Calculated properties

the tin hydride SnH4 (C2/c) was studied in HSE06+D3(BJ), where its calculated band gap equals 5.94 eV. Within Stillinger-Weber (force field), Hg7S2Te5 (R3m) is found to have a volume of 31.0 Å³ per atom. the Hf-Fe-Co-In compound HfFeCoIn (F-43m) was studied in PET-OMat-S (machine-learned potential), where its longitudinal speed of sound in a polycrystal equals 4.928 km/s, its transverse speed of sound in a polycrystal equals 2.826 km/s and its elastic Debye temperature equals 378.0 K. Within r²SCAN, GeSe2 (Fdd2) (shear strain of +3.6% between the [100] and [010] directions) (remark: doubtful) is found to have a hole mass (harmonic mean over directions) of 3.658 m_e. Mn2IrCo2CuAl2 (I222) was studied in SevenNet-0 (machine-learned potential), where its bulk modulus equals 151 GPa. Within r²SCAN+D3(BJ), C6Cl6 (P21/c) is found to have a mean distance from the Cl site to its first shell of neighbours of 1.709 Å. the Fe-Al compound Fe5Al6 (Immm) was studied in EAM (force field), where its lowest optical phonon at the zone centre (negative if imaginary) equals -39.92 cm⁻¹. the Hf-Sn compound Hf3Sn (Pm-3m) was studied in vdW-DF-cx, where its volume equals 21.1 Å³ per atom. Within SCAN+rVV10, the rhodium palladium arsenide RhPdAs (P4/nmm) is found to have a volume of 15.2 Å³ per atom. the Cr-Ag-Cu compound Cr2AgCu (P4/mmm) was studied in HSE12 (remark: doubtful: it relaxed to a cell whose proportions differ from the given one's by over 8%), where its volume equals 15.8 Å³ per atom. Cs2LiOsC6N6 (Fm-3m) was studied in GGA-PBEsol, where its volume equals 19.1 Å³ per atom. Within BEEF-vdW, Hf5ZrC2 (C2) (on the lattice of Hf5ZrO2) is found to have a density of states within about 0.2 eV of the Fermi level of 0.730 states/eV per atom. C3H9ISn (P21/m) (at 3 gigapascals) was studied in rVV10 (remark: without LO-TO splitting), where its top optical phonon equals 3126 cm⁻¹. the Rh-Al compound Rh5Al3 (Cmmm) (+2% biaxial strain parallel to (010)) was studied in HSE, where its calculated band gap equals 0.00 eV. Within PBEsol+DMFT, TiGa12 (Im-3) is found to have a largest lasting moment of a d shell in the paramagnet of 0.224 μB, a largest instantaneous moment of a d shell of 1.665 μB and a mass enhancement of the quasiparticles of 1.067. Within GGA-PBEsol, the V-Pb compound VPb2 (P6222) (remark: not the ground state) is found to have an energy of formation of 0.53 eV per atom. the manganese nickel vanadium oxide MnNiV2O7 (C2) was studied in HSE (remark: not the ground state; doubtful: it relaxed to a cell whose proportions differ from the given one's by over 8%), where its net moment equals 0.64 μB per atom. Within PET-OMAD-S (machine-learned potential), Sc3GeN (Pm-3m) (at 12 GPa) is found to have a volume of 14.6 Å³ per atom. Within r²SCAN, SmMn2Sn2 (I4/mmm) is found to have an energy of formation of -0.43 eV per atom. C11H20N2O3 (P1) was studied in vdW-DF (remark: doubtful), where its mean electron mass equals 9.33 electron masses. the iron nickel fluoride FeNiF6 (R-3) was studied in r²SCAN, where its largest spin moment on one atom equals 3.975 μB. Within PET-OMat-S (machine-learned potential), Ta2CrCu (P4/mmm) is found to have an elastic constant C44 of 58.60 GPa, a Poisson's ratio (Hill average) of 0.353, a longitudinal speed of sound in a polycrystal of 4.643 km/s, a transverse speed of sound in a polycrystal of 2.211 km/s and an elastic Debye temperature of 300.0 K. Within GGA-PBEsol, Al2CoSn (P63/mmc) is found to have a density of states within about 0.2 eV of the Fermi level of 0.537 states/eV per atom. Within GGA-PBEsol, the Nb-W-Ru-Co compound NbWRu2Co2 (Imm2) is found to have a volume of 13.4 Å³ per atom. Within vdW-DF-C09, C24H12Cl6 (P-1) (remark: doubtful: it includes the strain energy of another functional's geometry) is found to have an energy of formation of 0.18 eV per atom. Within r²SCAN, SrBa3Au4 (P3m1) is found to have an elastic constant C33 of 20.41 GPa, an elastic constant C44 of 3.92 GPa, a Poisson's ratio (Hill average) of 0.343, a longitudinal speed of sound in a polycrystal of 2.166 km/s, a transverse speed of sound in a polycrystal of 1.058 km/s and an elastic Debye temperature of 103.2 K. Re2SiGe (P21) was studied in HISS, where its volume equals 13.8 Å³ per atom. Measurements on unstrained Nb5Te4 (Ti5Te4 type, I4/m) find a = 10.231, c = 3.719 Å. Within r²SCAN, the niobium telluride Nb5Te4 (I4/m) (uniaxial strain ∥ [001]: +3%) is found to have a lattice constant a of 10.30 Å, a lattice constant c of 3.817 Å, a density of 8.003 g/cm³, a mean distance to the nearest neighbour of 2.837 Å, a shortest distance from Nb to its first shell of neighbours of 2.828 Å and a longest distance from Nb to its first shell of neighbours of 3.002 Å. Within r²SCAN+D3(BJ), WMo3S4Te4 (P-6m2) (shear strain of +1.5% between the [11-20] and [1-100] directions) is found to have a mean distance to the nearest neighbour of 2.560 Å, a shortest distance from Mo to its first shell of neighbours of 2.434 Å and a longest distance from Mo to its first shell of neighbours of 2.694 Å. the Cr-Co compound CrCo5 (P4/mmm) was studied in MEAM (force field), where its lowest optical phonon at the zone centre (negative if imaginary) equals 79.81 cm⁻¹. the La-Ir-Cu-Ga compound La2Ir3CuGa4 (P-4m2) was studied in PET-OMat-S (machine-learned potential), where its energy of formation equals -0.64 eV per atom. Within GGA-PBEsol, Nb2W5 (R-3m) (+2% biaxial strain in the (11-20) plane) is found to have a density of states within about 0.2 eV of the Fermi level of 0.419 states/eV per atom, an energy relative to the unstrained cell of 17.07 meV/atom and a mean in-plane stress, positive in tension of 8.400 GPa.